Calculated properties

## Fe-Ni compound Fe2Ni, (10-10)-oriented slab, around 10 Å thick, {211} surface in the parent cubic setting, substitutional Ru on the outermost Fe sites
RPBE results
magnetic moment per atom: 1.49 μ_B/atom

## zinc cobalt gallium nitride (Zn2CoGaN) in P4/mmm
LDA (VWN) results
magnetic moment per atom: 0.05 μ_B/atom

## CoFe in P-6m2, (11-20) surface, 6.2 Å film
PBE results
magnetic moment per atom: 2.23 μ_B/atom

## magnesium nickel oxide (MgNiO2) in R-3m, (11-20) surface, thickness t = 4.5 Å
LDA results
magnetic moment per atom: 0.33 μ_B/atom

## beta-cobalt metal, (0 0 1) surface, thickness t = 8.7 Å
LDA results
magnetic moment per atom: 1.64 μ_B/atom

## Fe-W-Co-Ni compound FeWCoNi in Cmme
PBEsol results
magnetic moment per atom: 0.50 μ_B/atom

## potassium iridium oxide (K4IrO4) in I4/m
PW91 results
magnetic moment per atom: 0.33 μ_B/atom

## manganese vanadium oxide (MnVO4) in Cmmm, (1 0 0) surface, thickness t = 9.4 Å
LDA results
magnetic moment per atom: 0.55 μ_B/atom